First-principles data

With r2SCAN+rVV10, we obtain for initially bare InP(110), after adsorbing 2.7 Cl per nm² (1.47 nm² cell) (remark: a rebuilt layer, which a real surface needn't reach; from a provisional projection) a mean ICOHP of the intact back bonds to In before the modification (surface P bonded to 1 Cl of the added atoms) of -5.07 eV and a mean ICOHP of the intact back bonds to In after the modification (surface P bonded to 1 Cl of the added atoms) of -3.86 eV.

Calculations on HF adsorbed at 4.5 nm⁻² on fluorinated bixbyite In2O3(111) bearing 3.4 bridge-bonded F per nm² (1.78 nm² cell) with r2SCAN+rVV10 (remark: a rebuilt layer, which a real surface needn't reach; from a provisional projection) yield a mean ICOHP of the intact back bonds to In before the modification (lifted surface O bonded to 2 H of the added atoms) of -4.10 eV and a mean ICOHP of the intact back bonds to In after the modification (lifted surface O bonded to 2 H of the added atoms) of -3.17 eV.